Simulation summary

According to r2SCAN+rVV10, the (100) surface of CH3NH3AsO2·H2O [P21] (ending in half a plane of H over half a plane of H, C (out of CN), N (out of CN), half a plane of H, half a plane of H and O) has a surface energy per unit area of 0.25 J/m^2.
At the r2SCAN meta-GGA level, a (101) slab of CaAu₂Ge₂ [#139] (top layer half a layer of Ca, then Au) shows an outward shift δz of outer Ca atoms with respect to mid-slab of -0.41 Å.
At the r2SCAN with HSE06 band edges level, a fluorine atom occupying an oxygen lattice site in BaGe₄O₉ [#150] (site 6g at 0.11 0.79 0.69) shows a trap level E_t − E_v (+/−) of 3.88 eV and a trap depth E_c − E_t (+/−) of 1.32 eV.
According to r2SCAN meta-GGA, a (100) slab of Cu3Au-type TiPt₃ (top layer half a layer of Pt, then TiPt) has an isotropic surface stress f (tensile positive) of 2.4 N/m.
At the r2SCAN meta-GGA level, a (111) slab of BaSrAuGe₂Si [#69] (top layer AuGe, then BaSr) shows an isotropic surface stress f (tensile positive) of 0.3 N/m.
At the r2SCAN with HSE06 band edges level, the copper vacancy in Cu₂HfTe₂Se [#12] (site 4i at 0.29 0 0.58, in the growth that favours it most) shows a formation energy in the 0 charge state with the Fermi level at the valence band maximum of 0.39 eV and a formation energy in the -1 charge state with the Fermi level at the valence band maximum of 0.42 eV.
According to r2SCAN with HSE06 band edges, hydrogen in an interstitial position in hexagonal perovskite BaNiO₃ (in the growth that favours it most) has a formation energy in the 0 charge state with the Fermi level at the valence band maximum of 1.12 eV and a formation energy in the -1 charge state with the Fermi level at the valence band maximum of 3.54 eV.
At the r2SCAN with HSE06 band edges level, interstitial aluminum in olivine-type MgAl₂S₄ (remark: further charges may be stable) shows an emission FWHM at 300 K for hole capture in charge state +1 of 0.47 eV.
At the r2SCAN with HSE06 band edges level, a sulfur atom occupying a fluorine lattice site in BiB₂O₄F [#145] (in the growth that favours it most) shows a formation energy (E_F = E_g/2) of 2.06 eV.
At the r2SCAN meta-GGA level, the (100) surface of RhAs3 [Im-3] (ending in As over Rh and, on the other side, ending in As over As and Rh) shows an average surface energy of 1.12 J/m^2 and a half the trace of the mean surface stress tensor (tensile positive) of -0.6 N/m.
According to r2SCAN+U, a (11-22) slab of SrCoRuO₆ [#149] (top layer half a layer of O, then O, half a layer of O and SrCoRu) has a surface energy per unit area of 0.69 J/m^2.
At the r2SCAN meta-GGA level, a (101) slab of Ag₂CuGeS₄ [#82] (top layer Ag, then S) shows a work function Φ of 5.19 eV.
At the HSE06 hybrid DFT level, a pair made of a tin atom occupying an indium lattice site and a carbon atom occupying an oxygen lattice site in bixbyite In₂O₃ (remark: C_O–Sn_In(+7) has rearranged away from the named sites; C_O–Sn_In(+7) may not be converged; shallow levels aren't counted) shows a max. stable charge state of 7 e.
At the r2SCAN+rVV10 level, ScPSe₂S₂ [#2] shows an out-of-plane distance between a layer's outermost nuclei of 5.11 Å, a basal spacing of the crystal of 6.90 Å and a min. interlayer contact length of 3.63 Å.
At the r2SCAN+rVV10 with HSE06 band edges level, As vacancy in MgGa2SnAs4 [I-42m] shows a ZPL for capture of a valence-band hole (initial charge state 0) of 0.86 eV, a lattice relaxation energy for hole capture by the 0 charge state of 0.49 eV, an average phonon energy for hole capture in charge state 0 of 14 meV, a lower bound to the Huang-Rhys S factor for hole capture at a centre in charge state 0 of 34.8 and a classical nonradiative hole-trapping barrier (defect charge 0 before capture) of 0.07 eV.
At the r2SCAN+rVV10 with HSE06 band edges level, Mg on Ga's site in MgGa2Se2S2 [R-3m] (in the growth that favours it most) shows a formation energy (E_F = E_g/2) of 0.57 eV.
At the r2SCAN meta-GGA level, a (11-2) slab of CaScO(AsO₄) [#15] (top layer O, then O and O) shows an energy of occupied surface states above the valence band maximum of 0.92 eV and an isotropic surface stress f (tensile positive) of 0.3 N/m.
At the r2SCAN with HSE06 band edges level, the oxygen vacancy in Sr₂Bi₂O₅ [#11] (site 4f at 0.17 0.51 0.41, in the growth that favours it most) (remark: further charges may be stable) shows a formation energy (E_F = E_g/2) of 0.91 eV.
According to r2SCAN meta-GGA, a (010) slab of brownmillerite Sr₂In₂O₅ [#46] (top layer half a layer of O, then O, from the bulk band edges) has a conduction band minimum below the vacuum level of 4.19 eV.
At the HSE06 hybrid DFT level, a pair made of a germanium atom occupying a zirconium lattice site and a carbon atom occupying an oxygen lattice site in monoclinic ZrO₂ [#14] (remark: the host may rearrange around C_O–Ge_Zr(+6); C_O–Ge_Zr(+6) may not be converged; shallow levels aren't counted) shows a max. stable charge state of 6 e.
At the r2SCAN+rVV10 with HSE06 band edges level, lithium on the scandium site in Cs₂LiScCl₆ [#166] (site 3a at 0 0 0) (remark: further charges may be stable) shows a no. of unpaired e⁻ (charge 0) of 0.00, a no. of unpaired e⁻ (charge -1) of 1 and a no. of unpaired e⁻ (charge -2) of 0.00.
At the r2SCAN+rVV10 with HSE06 band edges level, N on S's site in SiSeS [P21/c] (in the growth that favours it most) shows a formation energy in the +1 charge state with the Fermi level at the valence band maximum of 3.78 eV, a formation energy in the 0 charge state with the Fermi level at the valence band maximum of 3.06 eV and a formation energy in the -1 charge state with the Fermi level at the valence band maximum of 4.10 eV.
At the r2SCAN+rVV10 level, a (01-12) slab of Hg₅Se₄S [#160] (top layer Hg, then Se, Hg, Se, Hg and S) shows a work function Φ of 4.23 eV.
According to r2SCAN meta-GGA, the (001) surface of Y4PdPt3 [Pm] (ending in Pd over Y and, on the other side, ending in Pt over Y) has an average surface energy of 1.31 J/m^2 and a half the trace of the mean surface stress tensor (tensile positive) of 0.9 N/m.